Simulation summary

1. hydroxylated anatase TiO₂(001) slab with 4.7 terminally bound OH per nm² of surface, Ti atom (in Cl2Ti; bonded to 2 Cl, and to 2 O of the surface) of the adsorbed product of the step O-H* + O-TiCl3* → (O)2TiCl2* + HCl (earlier: TiCl4 binds at O-H and loses Cl as HCl), coverage 0.78 per nm²: HSE06 ΔSCF on r²SCAN+rVV10 geometries (remark: its lab check passed, but had no case like this; the real surface's full reconstruction is left out; its calibration, in a metal, may not carry over; the product may have lower forms; less sure for a transition metal in a compound) Ti 2p3/2 BE (vs. E_vac of the adsorbate-free surface, one-point calibration to experiment) 463.27 eV
2. P21/c monoclinic phase of Hf₀.₅Zr₀.₅O₂ with Be dopants at 3.12% of cation sites and charge-neutralizing O vacancies at 1.56% of sites, clamped to the polar phase's (111) plane at -2% biaxial strain, in its own lowest orientation, one quasi-random Zr16Hf15BeO63 cell: HSE06 on r²SCAN+rVV10 geometries (remark: not checked against measurements; the monoclinic phase is strongly distorted) calculated energy gap (counting any defect levels) 5.67 eV
3. second activated complex formed as HCl splits the yttrium–oxygen bond of YCl₂(H₂O)-OY(OH)₂(H₂O) (a cluster mimicking Y₂O₃) in aqueous solution, 3 further explicit waters, etchant at 1 mol/L, its parts already together, a path on which the metal first binds the new group; at this point: 2 H transfers: ωB97M-V/SMD//B3LYP-D4 Wiberg bond index of the Y–O bond to the leaving group 0.25, q_IAO(central Y) 1.12 e, leaving-oxygen IAO charge -0.69 e
4. bare Cu(111), reaction Hf(NMe2)4 → C8H23HfN4* + H* (by C-H scission; Hf(NMe2)4 = tetrakis(dimethylamido)hafnium) at a full inhibitor layer of hexafluoroacetylacetone (enol) (bound by Hhfac → C5HO2F6* + ½ H2; 2.7 per nm²), 1.48 nm² cell: r²SCAN+rVV10 (remark: the inhibitors move aside, over an unknown barrier) r‡(C–H) for the reacting atoms 1.69 angstrom, r‡(H–Cu) for the reacting atoms 1.76 angstrom, r‡(C–Cu) for the reacting atoms 2.94 angstrom
5. amorphous Al₂O₃ with 7.2 OH per 100 Å² of surface, reaction HfCpCl3 → Hf(C5H5)Cl2* + Cl* (with one of the surface's OH pulled off it and onto the Hf in the product's settled form; HfCpCl3 = trichloro(cyclopentadienyl)hafnium), 1.11 nm² cell: optB88-vdW//r²SCAN+rVV10 (remark: not checked against measurements; one patch of a glass that a learned potential made; other bonds change too; the slab has a lower form) ΔE_r for forming the adsorbed products from the non-interacting reactants, with the surface annealed -1.42 eV
6. Ce-substituted Pca2₁ ZrO₂, 6.25% of cation sites, (111) film at -3% biaxial strain, one quasi-random Zr30Ce2O64 cell, single domain, axis 1 the long one and 3 along the polarization as counted from fluorite: LDA (remark: not checked against measurements) e33 -3.39 C/m2, e31 -0.75 C/m2, e32 -2.34 C/m2, e15 0.01 C/m2, e24 0.96 C/m2
7. (3-aminopropyl)triethoxysilane adsorbed on bare W(110), coverage 0.67 per nm², intact: r²SCAN+rVV10 surface preparation energy (distortion to the adsorption geometry) 0.33 eV, molecular deformation energy on adsorption 0.93 eV, adsorbate-surface interaction energy relative to the deformed fragments -4.19 eV, E_c^nl contribution to E_ads -1.19 eV
8. gaseous AlH(OH)2, name: hydridodihydroxoaluminium: ωB97X-D3(BJ) Hirshfeld atomic charge of Al 0.63 e, Hirshfeld charge of the monatomic H ligand on the Al center -0.15 e, Hirshfeld charge on each OH ligand -0.25 e
9. Si solute at the Σ5(210)[001] STGB in bcc Mo, most stable site, one solute atom per 0.89 nm²: r2SCAN shortest Si-Mo distance from the solute 2.48 angstrom, q_Bader of the Si solute -0.65 e, V_Vor(Si solute) 13.2 Å³
10. complexation equilibrium [Ru(HO₂)(H₂O)₅]²⁺ + HO₂⁻ ⇌ [Ru(HO₂)₂(H₂O)₄]⁺ + H₂O in water, ligand, in any protonation state: peroxide: PBE0-D3(BJ)/SMD//B3LYP-D4 with 12 explicit outer waters (remark: the same calculation in ωB97M-V/SMD missed its lab check; the method's mean absolute error on like measurements is 2.2 log units) decadic logarithm of the complexation constant at 25 °C 11.6
11. the gas-phase dissociation BH3(py)⁺ → BH3⁺ + pyridine, py: pyridine: ωB97M-V//ωB97X-D3(BJ) (remark: not checked against measurements) fragmentation energy at 0 K 4.80 eV
12. vacancy-compensated Gd-doped Pca2₁ Hf₀.₅Zr₀.₅O₂, Gd on 6.25% of cation sites and vacancies on 1.56% of O sites, (001) film at -3% biaxial strain, one quasi-random Hf15Zr15Gd2O63 cell, single domain, axis 1 the long one and 3 along the polarization as counted from fluorite: r2SCAN (remark: not checked against measurements) e31 -0.53 C/m2, e32 -1.90 C/m2, e15 0.06 C/m2, e24 0.85 C/m2
13. BCl₂ + H₂O dissociation channel of the isolated BCl₂(OH₂) molecule: r²SCAN-D4//ωB97X-D3(BJ) (remark: not checked against measurements) bond cleavage energy at 0 K 0.36 eV
14. wurtzite AlN with In on 41.7% of the cation sites, stress-free, one quasi-random Al28In20N48 cell, single domain: r²SCAN+rVV10 (remark: not checked against measurements) stiffness tensor element c11 310 GPa, stiffness tensor element c12 127 GPa, stiffness tensor element c13 104 GPa, stiffness tensor element c33 320 GPa, stiffness tensor element c44 82 GPa
15. molybdenum phosphide in #187, free-standing [0001] nanowire (d = 0.96 nm), 16 atoms per repeat, as Mo8P8, 300 K, current along the wire: PBEsol on rescaled r²SCAN geometries (remark: not checked against measurements; functionals differ widely on its moments) ballistic conductance at -0.2 eV relative to the Fermi level 6.95 G₀, ballistic conductance at -0.1 eV relative to the Fermi level 5.55 G₀, ballistic conductance at +0.1 eV relative to the Fermi level 4.25 G₀, ballistic conductance at +0.2 eV relative to the Fermi level 5.91 G₀
16. 8-formula-unit SrTiO₃ perovskite supercell with 1 Ca substituted for Sr, stress-free, space group P-4m2, pseudocubic axes a ≤ b ≤ c: LDA (remark: the same calculation in PBEsol on the r2SCAN+rVV10 structure missed its lab check) a-axis high-frequency permittivity ε_∞ 6.33, optical dielectric constant along the b axis 6.33, cc component of the high-frequency dielectric tensor ε_∞ 6.40
17. O_i defect in amorphous In-Ga-Zn oxide, cation ratio In:Ga:Zn = 3:1:1, at a site where it rests at charge 0 as a peroxide ion, with O bonded to In at 2.11 Å, In at 2.11 Å, and O bonded to Zn at 2.06 Å, In at 2.15 Å, Fermi level at the conduction band minimum, against ½O2: HSE06 (relaxed in HSE06) (remark: a learned potential made the glass; not checked against measurements, and a related check on crystals missed; one site in one model; a lower form of another sort isn't counted) formation energy in charge state -1 0.54 eV
18. cleavage of iodine from surface-bound AlH(CH₃)₂I, with AlH(CH₃)₂ and I both staying adsorbed, on θ-CuAl₂(001) terminated by aluminum: r²SCAN+rVV10//rev-vdW-DF2 (remark: this method puts whole depositions too far uphill) Δ_rE for separately adsorbed species -0.21 eV
19. initially bare NiAl(110), after adsorbing 4.3 Cl per nm², 0.92 nm² cell: RPBE//r²SCAN+rVV10 (remark: r2SCAN+rVV10 missed its lab check on level shifts) φ 4.70 eV, Δφ vs. the unmodified surface 0.08 eV
20. a shorted capacitor of polar (Pca21) Hf0.5Zr0.5O2 (001) between Ir(001) electrodes, 8 cation planes thick, ordered alloy, fcc Ir strained to fit the film, abrupt single-domain model, polarization counted from cubic fluorite, at the interface that the polarization points toward: r²SCAN+rVV10 (remark: not checked against measurements; the electrode is strained by up to 7.4%; an electrode reconstructed) interlayer spacing between the last cation layer of the film and the first electrode layer 2.35 angstrom, buckling Δz of the first electrode plane 0.40 angstrom, areal Bader charge density of the nearer half of the electrode -2.45 e/nm², avg. Bader charge, outermost film O -1.17 e, largest outward offset of the film's O from its terminal cation layer 0.18 angstrom
21. non-crystalline In–Ga–Zn oxide with [In]:[Ga]:[Zn] = 4:1:1, In atom (bonded to 5 O; 3.87 Å from the defect) at an O vacancy (charge 0; the missing O was bonded to 3 In and 1 Zn; nearest metals In at 1.9 Å, In at 2.0 Å, In at 2.4 Å, Zn at 2.7 Å and Ga at 3.6 Å): LAK on r²SCAN geometries (remark: such values missed their lab check, which had only other elements; a learned potential made the glass; it may ionize in a larger cell) C_Q(¹¹⁵In) -127 MHz
22. vacancy-compensated Mg-doped Pca2₁ Hf₀.₅Zr₀.₅O₂, Mg on 3.12% of cation sites and vacancies on 1.56% of O sites, stress-free, one quasi-random Zr16Hf15MgO63 cell, single domain, axis 1 the long one and 3 along the polarization as counted from fluorite: LDA (remark: not checked against measurements) stiffness tensor element c11 394 GPa, stiffness tensor element c22 394 GPa, stiffness tensor element c33 388 GPa, stiffness tensor element c23 135 GPa, stiffness tensor element c13 129 GPa, stiffness tensor element c12 161 GPa
23. pristine Ru(0001), dicarbonyl(cyclopentadienyl)cobalt adsorbed on a full inhibitor layer of acetylacetone (enol) (bound by Hacac → C5H7O2* + ½ H2; 2.5 per nm²), 1.57 nm² cell: transition-state theory on rev-vdW-DF2//r²SCAN+rVV10 (remark: not checked against measurements; it binds more strongly between the inhibitors; rates may be too high at low temperature; with estimated vibrations) Arrhenius activation energy of molecular desorption at 250 °C 0.50 eV, log10 of the rate constant for non-dissociative desorption in s⁻¹ at 150 °C 11.2, log10 of the rate constant for non-dissociative desorption in s⁻¹ at 250 °C 12.4, log10 of the rate constant for non-dissociative desorption in s⁻¹ at 350 °C 13.1
24. SiO₂ (amorphous, surface OH: 4.1 nm⁻²), cell's unreacted O-H bonds (4, held in place) around the step O-H* + Si(nPr)Cl3 → O-Si(nPr)Cl2* + HCl, 1.5 nm² cell: PBEsol Born charges (remark: not checked against measurements; one small patch, and a learned potential made the glass; rough, from few k-points) total IR int. of their str. modes (before step, out-of-plane E-field) 34 km/mol
25. the gas-phase dissociative ionization e⁻ + Si(SiCl3)Cl → SiCl⁺ + SiCl3 + 2 e⁻: r²SCAN-D4//ωB97X-D3(BJ) (remark: not checked against measurements) thermochemical onset at 0 K 9.82 eV
26. elementary step SiBrCl₂* + * → SiCl₂* + Br* on tetragonal MoSi₂(112) with Si termination: rev-vdW-DF2 (remark: not checked against measurements) Δ_rE for separately adsorbed species -0.37 eV
27. magnesium at the coincidence-lattice interface of molybdenum (110) with the (0001) face of β-phase Si₃N₄, one solute atom per 1.05 nm², matched at 15:2 surface cells, rotated by 19.5°, Si3N4 strained by 3.6% and 1.5%: RPBE (remark: the same calculation in r2SCAN missed its lab check; an idealized interface, with no sites tried inside the Si3N4; the fracture surfaces are metastable; includes a transfer of charge that parted faces wouldn't have) change in ideal work of separation per segregant atom, Rice-Wang thermodynamic model, segregant on the Si₃N₄ fracture surface (negative if embrittling) -1.41 eV
28. monoclinic ZrO2 in P21/c, Cu on Zr's site, charge +2, spin 3/2, about C1 symmetry, nucleus: O with 1 Cu at 1.84 Å and 2 Zr at 2.36 to 2.42 Å, with the most spin: HSE06 (remark: a lower, rearranged state exists; the ground state is unsure) l = 1 component of the spin population in the atom's PAW sphere 0.732 electrons
29. isolated Ir adatom at an Sb-alloyed A-type step edge on Ir(111) (Sb in alternate edge sites): r²SCAN+rVV10 (remark: this method missed its lab check on metal adatoms; the added element's arrangement is assumed; one such structure, met by chance) E_ads (free-atom reference) after it has entered or rearranged the surface -8.342 eV
30. m-hafnium oxide, Br_{O}, on the O site with 3 Hf neighbours at a mean 2.08 Å, net spin 1 μB at charge +2 and 0 μB at charge +1: HISS + one-dimensional multiphonon theory with HSE06 coupling (remark: it has rearranged away from the named sites; one charge is never the lowest (negative U); the host also self-traps holes; such values missed their lab check badly, and real capture can be far faster) direct nonradiative multiphonon hole capture cross section at T = 300 K, initial charge state +1 3e-17 cm²
31. amorphous Ta₂O₅ with 4.7 OH per 100 Å² of surface, MoO2Cl2 adsorbed on a full inhibitor layer of butylphosphonic acid (bound by BuPO3H2 + OH* → PC4H10O3* + H2O; 4.7 per nm²), less one molecule per cell,, 1.27 nm² cell: r²SCAN+rVV10 (remark: one patch of a glass that a learned potential made; the reference layer relaxed to a lower form; the slab has a lower form) closest O···H contact, O of the molecule to H of an inhibitor 1.62 angstrom, closest Mo···O contact, Mo of the molecule to O of an inhibitor 2.10 angstrom, elevation of the precursor's Mo above the highest non-hydrogen atom of the undisturbed layer -2.0 angstrom, total Bader charge of the adsorbed molecule -0.13 e
32. nitrogen substituting for oxygen in amorphous indium gallium oxide with In:Ga = 3:1, charge +1, as N bonded to an O, with O bonded to In at 2.27 Å, In at 2.35 Å, and N bonded to Ga at 1.90 Å, In at 2.17 Å, In at 2.27 Å: r2SCAN (remark: a learned potential made the glass) oxygen–nitrogen bond length 1.501 angstrom, highest harmonic wavenumber of the defect with the host atoms frozen 801 cm^-1, Bader charge on that O atom -0.84 e, Bader charge on that N atom -0.90 e